ZrRh2Cu in Fm-3m, on the lattice of NbRh2Cu by r²SCAN => electronic DOS in a window of about ±0.2 eV centered on the Fermi energy 0.825 states/eV per atom, mean magnitude of the group velocity on the Fermi surface 2.895 10⁵ m/s, polarization-averaged intraband plasma energy 4.398 eV, ρ_0λ averaged over transport directions 10.48 10⁻¹⁶ Ω m²
VNbC2 in P-6m2 by HSE => electronic DOS in a window of about ±0.2 eV centered on the Fermi energy 0.459 states/eV per atom, mean magnitude of the group velocity on the Fermi surface 5.436 10⁵ m/s
Sc2MnRu2Sn in P-3m1 by v2-sregTM => electronic DOS in a window of about ±0.2 eV centered on the Fermi energy 0.343 states/eV per atom, spin polarization near E_F -39.57 %, largest atomic spin magnetic moment 3.168 Bohr magnetons
TaRh2 in Cmcm by r²SCAN => electronic DOS in a window of about ±0.2 eV centered on the Fermi energy 0.619 states/eV per atom
Sr3BiO in Pm-3m by DFT-LDA => electronic DOS in a window of about ±0.2 eV centered on the Fermi energy 0.557 states/eV per atom
Ta5Mo in P4/mmm by DFT-LDA => electronic DOS in a window of about ±0.2 eV centered on the Fermi energy 1.073 states/eV per atom
Ti2TaAu in Ama2 by HSE (remark: doubtful: the average over energy may be far from the value at the Fermi level itself, and can even change the other way) => electronic DOS in a window of about ±0.2 eV centered on the Fermi energy 0.510 states/eV per atom
Ti3Co2Cu3 in P-62m by HSE => electronic DOS in a window of about ±0.2 eV centered on the Fermi energy 0.332 states/eV per atom, Hill shear modulus 79.77 GPa, polycrystalline Young's modulus (Hill) 204.6 GPa, C11 271.6 GPa, C12 111.0 GPa, C13 87.82 GPa
ScAgCuMg in F-43m by r²SCAN => electronic DOS in a window of about ±0.2 eV centered on the Fermi energy 0.612 states/eV per atom, mean magnitude of the group velocity on the Fermi surface 5.615 10⁵ m/s
MgCuO2 in Cmme, uniaxial [010] strain of -1.5% by r2SCAN+D3(BJ) => electronic DOS in a window of about ±0.2 eV centered on the Fermi energy 0.250 states/eV per atom, strain energy 1.691 meV per atom, applied uniaxial stress (σ > 0 for tension) -3.984 GPa
HfPdNiAl in F-43m by MS-PBEl => electronic DOS in a window of about ±0.2 eV centered on the Fermi energy 0.632 states/eV per atom, mean magnitude of the group velocity on the Fermi surface 4.373 10⁵ m/s
Ba3PtAu2Sb3 in R32 by r2SCAN+rVV10 => electronic DOS in a window of about ±0.2 eV centered on the Fermi energy 0.209 states/eV per atom
YAu in Cmcm by GGA-PBEsol => electronic DOS in a window of about ±0.2 eV centered on the Fermi energy 0.710 states/eV per atom, mean magnitude of the group velocity on the Fermi surface 3.673 10⁵ m/s
MoRh2Zn in P4/mmm by optB86b-vdW => electronic DOS in a window of about ±0.2 eV centered on the Fermi energy 0.594 states/eV per atom, mean magnitude of the group velocity on the Fermi surface 5.564 10⁵ m/s
TaRu3Al2 in P4/mmm by HSE => electronic DOS in a window of about ±0.2 eV centered on the Fermi energy 0.228 states/eV per atom, Hill shear modulus 135.0 GPa, polycrystalline Young's modulus (Hill) 341.4 GPa, C11 467.6 GPa, C12 130.0 GPa, C13 135.2 GPa
Ti3In in Pm-3n by HSE => electronic DOS in a window of about ±0.2 eV centered on the Fermi energy 0.757 states/eV per atom
CrFe2Pd2 in I4/mmm by GGA-PBEsol (remark: doubtful) => electronic DOS in a window of about ±0.2 eV centered on the Fermi energy 1.137 states/eV per atom, spin polarization near E_F -12.77 %, Hill shear modulus 77.32 GPa, polycrystalline Young's modulus (Hill) 204.3 GPa, C11 322.8 GPa, C12 69.53 GPa
Pt2AgAu in P2/m, -1% equibiaxial strain in (001) by rev-vdW-DF2 => electronic DOS in a window of about ±0.2 eV centered on the Fermi energy 0.471 states/eV per atom, mean magnitude of the group velocity on the Fermi surface 6.571 10⁵ m/s, strain energy 3.431 meV per atom, mean in-plane stress (negative in compression) -3.629 GPa
RuCu7 in Fm-3m by GGA-PBEsol => electronic DOS in a window of about ±0.2 eV centered on the Fermi energy 0.690 states/eV per atom, Hill shear modulus 57.27 GPa, polycrystalline Young's modulus (Hill) 155.8 GPa, C11 221.6 GPa, C12 167.3 GPa, C44 93.95 GPa
SnPtS2Se2 in P-3m1, -1% equibiaxial strain in (0001) by rev-vdW-DF2 => electronic DOS in a window of about ±0.2 eV centered on the Fermi energy 0.134 states/eV per atom, strain energy 1.822 meV per atom, mean in-plane stress (negative in compression) -1.325 GPa
NbMoS3Se in P3m1, +1.5% uniaxial strain along [11-20] by SCAN+rVV10 => electronic DOS in a window of about ±0.2 eV centered on the Fermi energy 0.479 states/eV per atom, strain energy 2.271 meV per atom, applied uniaxial stress (σ > 0 for tension) 2.314 GPa
ScAgCuIn in F-43m, +2% biaxial (001) strain at constant perpendicular cell length by SG4 => electronic DOS in a window of about ±0.2 eV centered on the Fermi energy 0.394 states/eV per atom, mean magnitude of the group velocity on the Fermi surface 5.873 10⁵ m/s, strain energy 8.594 meV per atom, mean in-plane stress (negative in compression) 3.936 GPa
YTiB4 in Immm, same cell size and shape as YZrB4 by vdW-DF-cx => electronic DOS in a window of about ±0.2 eV centered on the Fermi energy 0.279 states/eV per atom
PdCu2 in C2/m, +2.4% uniaxial strain along [100], other dimensions held by r2SCAN+D3(BJ)-ATM => electronic DOS in a window of about ±0.2 eV centered on the Fermi energy 0.320 states/eV per atom, strain energy 5.316 meV per atom, applied uniaxial stress (σ > 0 for tension) 5.434 GPa
Hf2Se3Te in P3m1, uniaxial [1-100] strain of -0.75% by r²SCAN => electronic DOS in a window of about ±0.2 eV centered on the Fermi energy 0.142 states/eV per atom
WC-type ZrSe by r²SCAN => electronic DOS in a window of about ±0.2 eV centered on the Fermi energy 0.089 states/eV per atom, Hill shear modulus 78.30 GPa, polycrystalline Young's modulus (Hill) 194.6 GPa, C11 187.6 GPa, C12 79.12 GPa, C13 91.06 GPa
CeSH in P63/mmc by PBEsol+SOC => electronic DOS in a window of about ±0.2 eV centered on the Fermi energy 2.089 states/eV per atom, largest atomic spin magnetic moment 0.794 Bohr magnetons, maximum magnitude of the site-projected orbital moment 0.685 Bohr magnetons
ScPdZnSn in F-43m by r2SCAN+SOC => electronic DOS in a window of about ±0.2 eV centered on the Fermi energy 0.410 states/eV per atom, mean magnitude of the group velocity on the Fermi surface 6.718 10⁵ m/s
RbKZn2Bi2 in P-3m1, same cell size and shape as RbKZn2Sb2 by GGA-PBEsol => electronic DOS in a window of about ±0.2 eV centered on the Fermi energy 0.041 states/eV per atom
Ti2Ta5Mo in I4/mmm by optB88-vdW => electronic DOS in a window of about ±0.2 eV centered on the Fermi energy 1.587 states/eV per atom
ErCoZn in Imma by GGA-PBEsol => electronic DOS in a window of about ±0.2 eV centered on the Fermi energy 2.686 states/eV per atom, spin polarization near E_F -79.89 %, largest atomic spin magnetic moment 2.493 Bohr magnetons
ScTiS in P4/nmm by PBEsol+SOC => electronic DOS in a window of about ±0.2 eV centered on the Fermi energy 0.877 states/eV per atom, largest atomic spin magnetic moment 0.367 Bohr magnetons, maximum magnitude of the site-projected orbital moment 0.007 Bohr magnetons